PBEsol predicts that Nb<sub>2</sub>W<sub>3</sub>Ta<sub>4</sub> [P-3m1] (remark: without LO-TO splitting) has a highest-frequency Γ mode without LO–TO splitting of 223 cm^-1.
r2SCAN gives ZnInAsS [R3m] a V/N of 24.3 Å^3/atom.
PBEsol gives Hf<sub>2</sub>SnSiO<sub>8</sub> [I-4m2] a Hill shear modulus of 68.59 GPa, a modulus of elasticity (Hill average) of 185.8 GPa, a highest Γ-point phonon frequency of the simulation cell of 943.0 cm^-1, a ν (Hill average) of 0.354, a v<sub>L</sub> (polycrystal) of 6.411 km/s and a v<sub>t</sub> (polycrystal) of 3.047 km/s.
HISS predicts that Pb2SnSTe2 [P3m1] (at 3 GPa) has a theoretical E<sub>g</sub> (direct) of 0.623 eV.
PBEsol+DMFT gives MgNi<sub>3</sub>S<sub>4</sub> [P-43m] (same cell size and shape as MnNi<sub>3</sub>S<sub>4</sub>) a largest long-lived d-shell local moment in the paramagnetic state of 0.203 Bohr magnetons, an instantaneous d-shell moment (maximum over sites) of 1.102 Bohr magnetons and a quasiparticle mass renormalization of 1.493.
HSE06 gives Co2Pt [P-3m1] (remark: doubtful: the run may have ended in a false, metastable or unconverged electronic or spin state) a magnetic moment of 1.42 Bohr magnetons per atom.
HSE06 gives HfPd<sub>2</sub>Cu [I4/mmm] an enthalpy of formation of -0.76 eV per atom.
rVV10 predicts that Ti<sub>3</sub>S<sub>2</sub>Se<sub>4</sub> [P-3m1] has a N(E) within ~0.2 eV of E<sub>F</sub> of 0.322 states/eV per atom, a Hill shear modulus of 24.34 GPa, a modulus of elasticity (Hill average) of 60.73 GPa, a C<sub>11</sub> of 113.4 GPa, a C<sub>12</sub> of 27.26 GPa and a C<sub>13</sub> of 17.28 GPa.